First-principles data

| Formula | Symmetry | Theory | Result |
|---|---|---|---|
| ZnZrIrNi | F-43m | HSE06 hybrid DFT | lowest Γ-point phonon frequency excluding acoustic modes (imaginary reported as negative) 134.7 cm⁻¹ |
| IrRu3 | P6_3/mmc | HISS | average volume per atom 13.2 Å3/atom |
| Ag2ZnI4 | I-4 | r2SCAN meta-GGA | ΔHf -0.62 eV atom⁻¹ |
| SrHfCuAs2 | I-4m2 | PBEsol+SOC | computed bandgap energy 0.00 eV |